First-principles data

Compound; Space group; Method; Remark; Result
Mn2Ni3Zn; P4/mmm; PBEsol; doubtful; ΔEf -0.06 eV atom⁻¹
In5P2As3; Cm; GFN1-xTB (tight binding); -; "Voigt–Reuss–Hill shear modulus 18.42 GPa; Young's modulus E in the Hill approximation 50.00 GPa"